Computed values

Compound  Symmetry  Method  Result
monoclinic Mo7W5  P2/m, monoclinic  EAM (force field)  GH 137.4 GPa; Young's modulus (Voigt–Reuss–Hill average) 356.5 GPa; Poisson's ratio (Voigt–Reuss–Hill average) 0.297; polycrystalline P-wave velocity 5.850 km/s; polycrystalline shear wave velocity 3.142 km/s; θD from elastic constants 416.1 K
tetragonal Mg2CdZr  P4/mmm, tetragonal  PET-MAD-S 1.6 (machine-learned potential)  GH 23.85 GPa; Young's modulus (Voigt–Reuss–Hill average) 63.30 GPa; elastic stiffness c11 74.02 GPa; elastic stiffness c12 65.92 GPa; elastic stiffness c13 48.80 GPa; elastic stiffness c33 76.43 GPa